La-doped t-HfO2 (P42/nmc, 6.25% cation substitution, 1.56% of O sites vacant for charge compensation, dopants filling successive cation planes normal to the polar-phase c axis), fully relaxed Hf30La2O63 supercell | r2SCAN+rVV10 (remark: not checked against measurements; the tetragonal cell is distorted, and is tetragonal only on average) | tr(ε_∞)/3 4.74
tetragonal (P42/nmc) HfO2 with La on 3.12% of the cation sites and V on 3.12% of the cation sites, stress-free, one quasi-random Hf30LaVO64 cell | r2SCAN+rVV10 (remark: not checked against measurements; the tetragonal cell is distorted, and is tetragonal only on average) | tr(ε_∞)/3 4.78
vacancy-compensated ZrO2:Al (space group Pca21, 6.25 at.% Al on a cation basis, 1.56% of O sites empty, dopants filling neighboring cation planes ⊥ c in turn), fully relaxed Zr30Al2O63 supercell | PBEsol (remark: not checked against measurements) | tr(ε_∞)/3 5.37
polar orthorhombic (Pca21) Hf0.5Zr0.5O2 with Gd on 6.25% of the cation sites, Ti on 3.12% of the cation sites and compensating vacancies on 1.56% of the O sites, stress-free, one quasi-random Zr15Hf14Gd2TiO63 cell | r²SCAN (remark: not checked against measurements) | tr(ε_∞)/3 4.86
m-HfO2 (P21/c) with 1.56% S on the anion sublattice, fully relaxed Hf32O63S supercell | r²SCAN (remark: not checked against measurements) | tr(ε_∞)/3 4.66